Formula  Symmetry  System  Theory  Remark  ²⁷Al isotropic hyperfine coupling constant [MHz]  ²⁷Al dipolar hyperfine coupling b (A∥ = a_iso + 2b) [MHz]
alpha-Al2O3  R-3c  Si_Al-V_Al pair, charge -1, spin 1/2, about C1 symmetry, nucleus: Al with 6 O at 1.83 to 1.97 Å, 1.87 Å from the atom with the most spin  HSE06  the isotropic part lacks core polarization  -24.1  1.26
wurtzite AlN  P63mc  P_Al, charge -1, spin 1/2, about Cs symmetry, nucleus: Al with 4 N at 1.82 to 1.91 Å, 3.5 Å from the atom with the most spin, mean of 2 alike  DD-PBE0 on HSE06 geometries  this charge is never the stable one; the isotropic part lacks core polarization  -6.99  -0.42